First-principles data

Na3HTe [Pm-3m] by r²SCAN with independent particles and r²SCAN's gap, at long wavelengths → static birefringence Δn (IPA) 0.000, independent-particle refractive index in the long-wavelength limit 2.12
In<sub>2</sub>TiOF<sub>4</sub> [No. 62] by r²SCAN+rVV10 with independent particles and HSE06's gap, at 589 nm → birefringence at 589 nm (if below the direct band gap) 0.473, n at 589 nm (for ħω < direct E<sub>g</sub>) 2.37
SiP<sub>2</sub>OF<sub>2</sub> [No. 1], gap: HSE06, wavelength: 589, thickness: 500 by r²SCAN+rVV10 → calculated Kane energy E<sub>P</sub> of the lowest direct interband transition 2.25 eV
ScBeSi [No. 194] by r²SCAN → line resistivity at 8 nm linewidth and 300 K (square cross-section, r2SCAN) 25.6 μΩ-cm